wurtzite AlN with Ca on 25% of the cation sites and Hf on 25% of the cation sites (stress-free, one quasi-random Al24Ca12Hf12N48 cell) was studied in GGA-PBEsol, where its longitudinal sound speed along c at open circuit equals 5.98 km/s.